Calculated properties

Calculations on the (100) surface of PtB (space group I4/mmm) (7.6 Å film) with r²SCAN yield a mean density of states in a window of roughly ±0.2 eV centred on E_F of 0.441 states/eV per atom.

With GGA-PBEsol, we obtain for monoclinic Zr5S2(0 0 1) surface (space group C2/c) (thickness t = 9.6 Å) a mean density of states in a window of roughly ±0.2 eV centred on E_F of 0.969 states/eV per atom.

Calculations on Ni3Cu (space group Imm2) with HSE yield a mean density of states in a window of roughly ±0.2 eV centred on E_F of 0.347 states/eV per atom, a DOS spin polarization near E_F of -38.94 % and a maximum local spin moment of 0.798 μB.

With GGA-PBEsol, we obtain for a (110) slab of CuK2O2 (around 11 Å in thickness, indices relative to the ordered structure's axes) a mean density of states in a window of roughly ±0.2 eV centred on E_F of 0.848 states/eV per atom, a DOS spin polarization near E_F of -99.84 % and a maximum local spin moment of 0.408 μB.

With SOGGA, we obtain for a (110) film of MgCu5 (about 10 Å thick ({311} on the underlying cubic axes), with Ag for the outermost Cu) a mean density of states in a window of roughly ±0.2 eV centred on E_F of 0.326 states/eV per atom.

With HISS, we obtain for triclinic La6CN2(1 1 0) surface (space group P-1) (thickness t = 9.3 Å) (remark: doubtful: the cells may differ in a second way, such as a distortion that only some of them made, so their differences needn't come from the stated change) a mean density of states in a window of roughly ±0.2 eV centred on E_F of 0.750 states/eV per atom.

Calculations on tetragonal BiLa2Te(1 1 0) surface (space group I4_1/amd) (thickness t = 9.2 Å) with r2SCAN+SOC yield a mean density of states in a window of roughly ±0.2 eV centred on E_F of 0.605 states/eV per atom.

Calculations on cubic Cu2LiSi(1 1 0) surface (space group Fm-3m) (thickness t = 8.0 Å) with rMS-RPBEl yield a mean density of states in a window of roughly ±0.2 eV centred on E_F of 0.307 states/eV per atom.